Formula  Space group  System  Method  Density of states within about 0.2 eV of the Fermi energy [states/eV per atom]  Spin polarization near the Fermi level [%]  Maximum site-projected spin moment [μ_B]
Ni₃Pd  Fm3̄m, No. 225  under 2 GPa pressure  LDA  1.859  -50.35  0.565